HSE06 predicts that orthorhombic Al₂Ga₂Rh₃RuTa₄ [Imm2, #44] has an energy of formation of -0.7 eV/atom.